1. Mg₂ZnCl₆ [C2/m], biaxial ε∥ = +2%, (100) plane: PBE+D3(BJ) static dielectric constant 6.5
2. LiSbS₂ [R3̄m], [112̄0] axis strained uniaxially by +2%: DFT (PBEsol) energy relative to the unstrained cell 2.032 meV/atom, uniaxial stress, positive in tension 1.743 GPa
3. Ge3SiC4 [P3m1]: GFN1-xTB (tight binding) (remark: doubtful: it relaxed to a cell whose proportions differ from the given one's by over 8%) volume 19.1 Å³ per atom
4. FeGa2O4 [Imma]: PBE+U formation energy -2.05 eV per atom